Simulation summary

Calculations on MgAgF4 (P21/c) with HSE06 hybrid DFT (remark: without LO-TO splitting) yield a highest-frequency Γ mode without LO–TO splitting of 483 cm^-1. With DFT (PBEsol), we obtain for Mg4Sc4ZnNi (Cmmm) (remark: without LO-TO splitting) a highest-frequency Γ mode without LO–TO splitting of 255 cm^-1. Calculations on CsLiSO4 (F-43m) with vdW-DF2 (remark: without LO-TO splitting) yield a highest-frequency Γ mode without LO–TO splitting of 994 cm^-1. Calculations on BeAg2TiS4 (I-42m) with DFT (PBEsol) (remark: without LO-TO splitting) yield a highest-frequency Γ mode without LO–TO splitting of 479 cm^-1. With r2SCAN meta-GGA, we obtain for AgHf2Ti (P4/mmm) (remark: without LO-TO splitting) a highest-frequency Γ mode without LO–TO splitting of 236 cm^-1. With AM05, we obtain for BeCu2 (I4/mmm) (remark: without LO-TO splitting) a highest-frequency Γ mode without LO–TO splitting of 470 cm^-1. Calculations on MnIr2Al3 (P4/mmm) with DFT (PBEsol) (remark: without LO-TO splitting) yield a highest-frequency Γ mode without LO–TO splitting of 425 cm^-1. Calculations on RhBr3 (C2/m) (at p = 4 GPa) with rVV10 (remark: without LO-TO splitting) yield a highest-frequency Γ mode without LO–TO splitting of 247 cm^-1. With HISS, we obtain for SrPd2Al3 (P6/mmm) (remark: without LO-TO splitting) a highest-frequency Γ mode without LO–TO splitting of 366 cm^-1. With PET-MAD-S 1.6 (machine-learned potential), we obtain for Ni2CuSn (I4/mmm) (ε_biax = -2% in the (001) plane) (remark: without LO-TO splitting) a highest-frequency Γ mode without LO–TO splitting of 246 cm^-1. With optB88-vdW, we obtain for fluorite-type NiSi2 (remark: without LO-TO splitting) a highest-frequency Γ mode without LO–TO splitting of 301 cm^-1. Calculations on CdSe (P42/mnm) ([110], [001] shear strain component = +2.4%) with r2SCAN meta-GGA (remark: without LO-TO splitting) yield a highest-frequency Γ mode without LO–TO splitting of 191 cm^-1. With PET-OMat-S (machine-learned potential), we obtain for TiAl3-type Pd3In (I4/mmm) (remark: without LO-TO splitting) a highest-frequency Γ mode without LO–TO splitting of 190 cm^-1. Calculations on rocksalt SnAs (at p = 3 GPa) with DFT (PBEsol) (remark: without LO-TO splitting) yield a highest-frequency Γ mode without LO–TO splitting of 113 cm^-1. Calculations on Cs2TiBr5I (I4mm) (+0.5% biaxial strain in the (110) plane) with DFT (PBEsol) (remark: without LO-TO splitting) yield a highest-frequency Γ mode without LO–TO splitting of 253 cm^-1. With PET-OMAD-S (machine-learned potential), we obtain for In2Al3P5 (I-4m2) (remark: without LO-TO splitting) a highest-frequency Γ mode without LO–TO splitting of 446 cm^-1. Calculations on SrCa3S4 (P4/mmm) (+0.75% strain applied along the [110] axis) with PET-OMat-S (machine-learned potential) (remark: without LO-TO splitting) yield a highest-frequency Γ mode without LO–TO splitting of 281 cm^-1. With HSE06 hybrid DFT, we obtain for Fr4Na4Te3Se (I4mm) (+1% strain applied along the [110] axis) (remark: without LO-TO splitting) a highest-frequency Γ mode without LO–TO splitting of 180 cm^-1. Calculations on PdPt2Bi2 (R-3m) with HISS (remark: without LO-TO splitting) yield a highest-frequency Γ mode without LO–TO splitting of 165 cm^-1. With DFT (PBEsol), we obtain for NbNi6Ga (P4/mmm) (remark: without LO-TO splitting) a highest-frequency Γ mode without LO–TO splitting of 281 cm^-1. With HSE06 hybrid DFT, we obtain for SrAuCuSi2 (I-4m2) (remark: without LO-TO splitting) a highest-frequency Γ mode without LO–TO splitting of 368 cm^-1. Calculations on SiBr2Cl (C2/m) (at 1.5 GPa) with r2SCAN+D3(BJ) (remark: without LO-TO splitting) yield a highest-frequency Γ mode without LO–TO splitting of 600 cm^-1. With r2SCAN meta-GGA, we obtain for Be3Zn5S5Se3 (P3m1) (remark: without LO-TO splitting) a highest-frequency Γ mode without LO–TO splitting of 630 cm^-1. Calculations on TaNbO2Br4I2 (Cm) (+1.6% uniaxial strain along [001], other dimensions held) with SevenNet-0+D3(BJ) (machine-learned potential) (remark: without LO-TO splitting) yield a highest-frequency Γ mode without LO–TO splitting of 326 cm^-1.